Calculated properties

r²SCAN on HSE06 geometries run on monoclinic ZrO2, Sn atom occupying a Zr lattice site (SnZr), charge +1, spin 1/2, about C1 symmetry, nucleus: Sn with 7 O at 2.03 to 2.41 Å, part of the defect, 2.17 Å from the atom with the most spin (remark: the isotropic part lacks core polarization) finished: a_iso(¹¹⁹Sn) = 149 MHz, A_dip(¹¹⁹Sn) (A∥ = A_iso + 2A_dip) = 5.00 MHz